DFT results

## AuAg2Pt3Ca3Sr3 (C2, monoclinic), +2.4% isotropic strain within the (100) plane
PET-OMat-S (machine-learned potential) results
energy relative to the unstrained structure: 7.894 meV/atom
average in-plane normal stress (+ tensile, − compressive): 1.875 GPa

## MgSbO2F (P2_1/m, monoclinic), +2% [001] uniaxial strain, lateral dimensions fixed
rVV10 results
energy relative to the unstrained structure: 2.190 meV/atom
σ_uniaxial (tensile > 0): 2.463 GPa

## rock-salt strontium monoselenide, under biaxial strain of -3.6% in the (001) plane, other dimensions fixed
r2SCAN+D3(BJ) results
energy relative to the unstrained structure: 38.50 meV/atom
average in-plane normal stress (+ tensile, − compressive): -5.845 GPa

## Ni4PtMn (Cmmm, orthorhombic), -0.75% uniaxial strain parallel to [100]
SevenNet-l3i5 (machine-learned potential) results
energy relative to the unstrained structure: 0.281 meV/atom
σ_uniaxial (tensile > 0): -0.953 GPa

## LaLuAg2Cu2Zn6 (Imm2), +0.8% biaxial strain in the (010) plane
SevenNet-l3i5 (machine-learned potential) results
energy relative to the unstrained structure: 0.792 meV/atom
average in-plane normal stress (+ tensile, − compressive): 0.873 GPa

## marcasite FeS2 (Pnnm), +1.5% biaxial strain in the (001) plane
PET-OMat-S (machine-learned potential) results
energy relative to the unstrained structure: 5.977 meV/atom
average in-plane normal stress (+ tensile, − compressive): 4.484 GPa

## GaPt2Hf (P6_3/mmc, hexagonal), under biaxial strain of +1.5% in the (11-20) plane, other dimensions fixed
PET-OMAD-S (machine-learned potential) results
energy relative to the unstrained structure: 9.241 meV/atom
average in-plane normal stress (+ tensile, − compressive): 5.673 GPa

## Zr2PtS6 (P-3m1), +1% uniaxial strain along [1-100]
r2SCAN+D3(BJ) results
energy relative to the unstrained structure: 0.980 meV/atom
σ_uniaxial (tensile > 0): 1.482 GPa

## gallium(III) antimonide, -1% isotropic strain within the (001) plane
r2SCAN results
energy relative to the unstrained structure: 1.700 meV/atom
average in-plane normal stress (+ tensile, − compressive): -0.958 GPa

## InTlSeCl6 (I-4, tetragonal), -2.4% [001] uniaxial strain, lateral dimensions fixed
MACE-MPA-0 (machine-learned potential) results
energy relative to the unstrained structure: 0.782 meV/atom
σ_uniaxial (tensile > 0): -0.367 GPa

## CrGe (P213), +1.5% biaxial strain in the (001) plane
MACE-MPA-0 (machine-learned potential) results
energy relative to the unstrained structure: 5.147 meV/atom
average in-plane normal stress (+ tensile, − compressive): 3.899 GPa

## ordered Ge0.125Si0.875 (I-42m, tetragonal), +2% isotropic strain within the (001) plane
PET-MAD-S 1.6 (machine-learned potential) results
energy relative to the unstrained structure: 7.197 meV/atom
average in-plane normal stress (+ tensile, − compressive): 2.762 GPa